Simulation summary

amorphous ternary oxide containing gallium and zinc in a mole ratio of 5 to 1, O atom (neighbours Ga at 1.84 Å (which has 4 O), Ga at 1.91 Å (4 O), Zn at 2.15 Å (4 O); 1.6 Å from the defect) at an O vacancy (charge +1; the missing O was bonded to 3 Ga; nearest metals Ga at 1.6 Å, Ga at 2.0 Å, Ga at 2.1 Å, Zn at 3.1 Å and Ga at 3.1 Å) by LAK on r2SCAN geometries (remark: a learned potential made the glass; this form is never the stable one in HSE06) -> s-projected atomic spin population (PAW sphere) 0.006 electrons, p-orbital spin population in the atom's PAW sphere 0.051 electrons
InGaZnO₄ quenched into the amorphous state at 270 K ps⁻¹, Ga atom (neighbours O at 1.86, 1.87, 1.88 and 1.89 Å; nearest metal Ga at 3.10 Å; 4.35 Å from the defect) at an O vacancy holding one H (charge 0; as H on metal; the missing O was bonded to 2 In and 1 Ga; nearest metals In at 2.0 Å, Zn at 2.2 Å, Zn at 2.6 Å, Zn at 2.7 Å and Ga at 2.9 Å) by HSE06 on r2SCAN geometries (remark: a learned potential made the glass; it may ionize in a larger cell) -> s-projected atomic spin population (PAW sphere) 0.002 electrons, p-orbital spin population in the atom's PAW sphere 0.001 electrons, d-orbital spin population in the atom's PAW sphere 0.000 electrons
amorphous ternary oxide containing indium and gallium in a mole ratio of 1 to 2, O atom (neighbours Ga at 1.86 Å (which has 3 O), Ga at 1.89 Å (4 O), In at 2.20 Å (6 O); 3.07 Å from the defect) at an O vacancy (charge +1; the missing O was bonded to 4 Ga; nearest metals Ga at 1.9 Å, Ga at 2.3 Å, Ga at 2.3 Å, Ga at 2.4 Å and Ga at 3.2 Å) by r2SCAN (remark: a learned potential made the glass; this form is never the stable one in HSE06) -> s-projected atomic spin population (PAW sphere) 0.004 electrons, p-orbital spin population in the atom's PAW sphere 0.061 electrons
amorphous 5:1:3 indium-gallium-zinc oxide, O atom (neighbours Ga at 1.79 Å (which has 3 O), Zn at 2.01 Å (4 O), In at 2.16 Å (6 O); 3.21 Å from the defect) at an O vacancy (charge +1; the missing O was bonded to 2 In, 1 Ga and 1 Zn; nearest metals Ga at 2.1 Å, In at 2.2 Å, In at 2.5 Å, Zn at 2.5 Å and In at 3.5 Å) by HSE06 on r2SCAN geometries (remark: a learned potential made the glass; the structure isn't a minimum in HSE06; it may ionize in a larger cell; this form is never the stable one in HSE06) -> s-projected atomic spin population (PAW sphere) 0.004 electrons, p-orbital spin population in the atom's PAW sphere 0.035 electrons
amorphous 1:3:2 indium-gallium-zinc oxide, Ga atom (neighbours O at 1.80, 1.80 and 1.81 Å; nearest metal Zn at 2.99 Å; 1.82 Å from the defect) at an O vacancy (charge +1; the missing O was bonded to 2 In, 1 Ga and 1 Zn; nearest metals In at 1.7 Å, Ga at 1.8 Å, Zn at 2.6 Å, In at 2.6 Å and Ga at 3.7 Å) by LAK on r2SCAN geometries (remark: a learned potential made the glass; this form is never the stable one in HSE06) -> s-projected atomic spin population (PAW sphere) 0.010 electrons, p-orbital spin population in the atom's PAW sphere 0.036 electrons, d-orbital spin population in the atom's PAW sphere 0.015 electrons
Ga₂O₃ (amorphous), Ga atom (neighbours O at 1.81, 1.88, 1.89 and 1.93 Å; nearest metal Ga at 3.01 Å; 4.31 Å from the defect) at an O vacancy (charge +1; the missing O was bonded to 3 Ga; nearest metals Ga at 1.7 Å, Ga at 1.9 Å, Ga at 2.5 Å, Ga at 3.0 Å and Ga at 3.5 Å) by HSE06 on r2SCAN geometries (remark: a learned potential made the glass; this form is never the stable one in HSE06) -> s-projected atomic spin population (PAW sphere) 0.003 electrons, p-orbital spin population in the atom's PAW sphere 0.005 electrons, d-orbital spin population in the atom's PAW sphere 0.001 electrons
amorphous ternary oxide containing indium and zinc in a mole ratio of 1 to 3, In atom (neighbours O at 2.12, 2.19, 2.20, 2.20, 2.24 and 2.33 Å; nearest metal Zn at 2.96 Å; 4.71 Å from the defect) at an O vacancy holding two H (charge +1; as two H on metals; the missing O was bonded to 4 Zn; nearest metals Zn at 1.7 Å, Zn at 2.0 Å, Zn at 2.5 Å, Zn at 3.2 Å and Zn at 3.5 Å) by HSE06 on r2SCAN geometries (remark: a learned potential made the glass; the structure isn't a minimum in HSE06; this form is never the stable one in HSE06) -> s-projected atomic spin population (PAW sphere) -0.001 electrons, p-orbital spin population in the atom's PAW sphere -0.001 electrons, d-orbital spin population in the atom's PAW sphere 0.000 electrons
amorphous 1:2:1 indium-gallium-zinc oxide, Zn atom (neighbours O at 1.89, 1.89 and 1.91 Å; H at 1.86 Å; nearest metal Zn at 3.04 Å; 1.86 Å from the defect) at an O vacancy holding two H (charge +1; as H2; the missing O was bonded to 2 In, 1 Ga and 1 Zn; nearest metals Zn at 2.3 Å, In at 2.3 Å, In at 2.5 Å, Ga at 2.5 Å and In at 3.3 Å) by HSE06 on r2SCAN geometries (remark: a learned potential made the glass; this form is never the stable one in HSE06) -> s-projected atomic spin population (PAW sphere) 0.014 electrons, p-orbital spin population in the atom's PAW sphere 0.030 electrons, d-orbital spin population in the atom's PAW sphere 0.012 electrons
amorphous 3:1:2 indium-gallium-zinc oxide, Zn atom (neighbours O at 1.89, 1.99 and 2.06 Å; nearest metal Zn at 2.82 Å; 2.08 Å from the defect) with the most spin in its sphere at an O vacancy (charge +1; the missing O was bonded to 1 In, 1 Ga and 2 Zn; nearest metals Zn at 2.1 Å, Zn at 2.1 Å, In at 2.5 Å, Ga at 2.9 Å and Ga at 3.2 Å) by r2SCAN (remark: a learned potential made the glass; it may ionize in a larger cell; this form is never the stable one in HSE06) -> s-projected atomic spin population (PAW sphere) 0.063 electrons, p-orbital spin population in the atom's PAW sphere 0.047 electrons, d-orbital spin population in the atom's PAW sphere -0.002 electrons
amorphous 1:3:6 indium-gallium-zinc oxide, In atom (neighbours O at 2.06, 2.08, 2.08, 2.18 and 2.22 Å; nearest metal Zn at 2.94 Å; 6.5 Å from the defect) at an O vacancy holding one H (charge 0; as H on metal; the missing O was bonded to 1 In and 2 Zn; nearest metals Zn at 1.8 Å, In at 2.2 Å, Zn at 2.5 Å, Zn at 2.8 Å and Zn at 3.0 Å) by HSE06 on r2SCAN geometries (remark: a learned potential made the glass; it may ionize in a larger cell; this form is never the stable one in HSE06) -> s-projected atomic spin population (PAW sphere) 0.004 electrons, p-orbital spin population in the atom's PAW sphere 0.000 electrons, d-orbital spin population in the atom's PAW sphere 0.000 electrons
amorphous 2:1:1 indium-gallium-zinc oxide, In atom (neighbours O at 2.06, 2.07, 2.09, 2.15 and 2.19 Å; nearest metal In at 3.08 Å; 4.14 Å from the defect) at an O vacancy holding one H (charge 0; as H on metal; the missing O was bonded to 1 In, 1 Ga and 1 Zn; nearest metals Zn at 2.0 Å, Ga at 2.2 Å, In at 2.2 Å, Ga at 3.0 Å and Zn at 3.5 Å) by HSE06 on r2SCAN geometries (remark: a learned potential made the glass; the structure isn't a minimum in HSE06; it may ionize in a larger cell; this form is never the stable one in HSE06) -> s-projected atomic spin population (PAW sphere) 0.002 electrons, p-orbital spin population in the atom's PAW sphere 0.002 electrons, d-orbital spin population in the atom's PAW sphere 0.001 electrons
amorphous 1:1:2 indium-gallium-zinc oxide, Zn atom (neighbours O at 1.89, 1.89 and 1.98 Å; nearest metal Zn at 2.65 Å; 4.63 Å from the defect) at an O vacancy holding one H (charge 0; as H on metal; the missing O was bonded to 1 In, 1 Ga and 2 Zn; nearest metals Zn at 1.9 Å, Ga at 2.0 Å, In at 2.1 Å, Zn at 2.3 Å and Zn at 3.4 Å) by LAK on r2SCAN geometries (remark: a learned potential made the glass; it may ionize in a larger cell; this form is never the stable one in HSE06) -> s-projected atomic spin population (PAW sphere) 0.016 electrons, p-orbital spin population in the atom's PAW sphere 0.028 electrons, d-orbital spin population in the atom's PAW sphere 0.013 electrons
amorphous In-Ga-Zn oxide (In:Ga:Zn = 4:2:3), In atom (neighbours O at 2.04, 2.13, 2.14 and 2.15 Å; nearest metal Ga at 2.90 Å; 1.95 Å from the defect) at an O vacancy (charge +1; the missing O was bonded to 1 In, 1 Ga and 1 Zn; nearest metals Ga at 1.7 Å, In at 2.0 Å, Zn at 2.3 Å, In at 3.2 Å and Zn at 3.4 Å) by LAK on r2SCAN geometries (remark: a learned potential made the glass; this form is never the stable one in HSE06) -> s-projected atomic spin population (PAW sphere) 0.024 electrons, p-orbital spin population in the atom's PAW sphere 0.038 electrons, d-orbital spin population in the atom's PAW sphere 0.012 electrons